[HISS] a Si vacancy near the interface of SiO2 on 4H-SiC(1-100), 1.1 Å into the 4H-SiC from interface 2, at a site bonded to 3 C + 1 O (remark: one site in one model; the defect moves or rebonds away from this site; includes a wider rearrangement of the stack; its rebonding leaves an atom further out short of a bond; a broken-symmetry spin state; the same calculation in HSE06 missed its lab check): transition level above valence band of 4H-SiC (0/-2) = 2.67 eV
[TASK] interstitial C near the interface of Al2O3 on 4H-SiC(0001), 1.1 Å into the amorphous Al2O3 from interface 1, the Si face, (0001), of 4H-SiC against Al2O3, bonded to 1 Al + 2 O at charge +2, bonded to 3 Al + 1 O at charge -2 (remark: one site in one model; a metastable level in HSE06; includes a wider rearrangement of the stack; its depth differs with its charge; the same calculation in HSE06 missed its lab check): transition level above valence band of 4H-SiC (0/-1) = 2.59 eV